α-quartz SiO2 (space group #154), F_O–S_O center, charge 0, spin 1/2, about C1 symmetry, nucleus: Si with 2 O at 1.62 to 1.64 Å and 1 S at 2.11 Å, with the most spin by HSE06 hybrid DFT (remark: this charge is never the stable one; the isotropic part lacks core polarization) → principal ²⁹Si hyperfine value (smallest in size) -1001 MHz, principal ²⁹Si hyperfine value (middle in size) -1003 MHz, principal ²⁹Si hyperfine value (largest in size) -1181 MHz
β-Si3N4, Nb_Si, charge 0, spin 1/2, about Cs symmetry, nucleus: Si with 4 N at 1.70 to 1.73 Å, 3.2 Å from the atom with the most spin by HSE06 hybrid DFT (remark: the isotropic part lacks core polarization) → principal ²⁹Si hyperfine value (smallest in size) -27.0 MHz, principal ²⁹Si hyperfine value (middle in size) -27.2 MHz, principal ²⁹Si hyperfine value (largest in size) -33.2 MHz
Si, Pt_Si–Zn_Si center, charge -1, spin 1/2, about Cs symmetry, nucleus: Si with 1 Pt at 2.34 Å and 3 Si at 2.35 to 2.36 Å, 2.34 Å from the atom with the most spin by HSE06 hybrid DFT (remark: sensitive to the k-mesh; rough, as it's sensitive to the k-mesh; the isotropic part lacks core polarization) → principal ²⁹Si hyperfine value (smallest in size) -78.7 MHz, principal ²⁹Si hyperfine value (middle in size) -79.9 MHz, principal ²⁹Si hyperfine value (largest in size) -145 MHz
4H-SiC (space group P63mc), C on Si's site next to Ti on Si's site, 4H polytype, charge -1, spin 1/2, on the quasi-cubic site of Si and the quasi-cubic site of Si, about C1 symmetry, nucleus: Si with 4 C at 1.83 to 1.90 Å, 3.03 Å from the atom with the most spin by HSE06 hybrid DFT (remark: the isotropic part lacks core polarization) → principal ²⁹Si hyperfine value (smallest in size) -40.4 MHz, principal ²⁹Si hyperfine value (middle in size) -41.0 MHz, principal ²⁹Si hyperfine value (largest in size) -43.5 MHz
zinc-blende SiGe, Ga_Si–H_i center, an ordered alloy, charge -1, spin 1/2, about Cs symmetry, nucleus: Si with 1 H at 1.58 Å and 3 Ge at 2.37 Å, with the most spin by HSE06 hybrid DFT (remark: this charge is never the stable one; probably depends on the cell's size; the isotropic part lacks core polarization) → principal ²⁹Si hyperfine value (smallest in size) -60.0 MHz, principal ²⁹Si hyperfine value (middle in size) -60.0 MHz, principal ²⁹Si hyperfine value (largest in size) -111 MHz
rutile GeO2, Ga_Ge–Si_Ge center, charge 0, spin 1/2, about Cs symmetry, nucleus: Si with 6 O at 1.74 to 1.84 Å, part of the defect, 1.84 Å from the atom with the most spin by HSE06 hybrid DFT (remark: the isotropic part lacks core polarization) → principal ²⁹Si hyperfine value (smallest in size) 18.5 MHz, principal ²⁹Si hyperfine value (middle in size) 19.7 MHz, principal ²⁹Si hyperfine value (largest in size) 20.1 MHz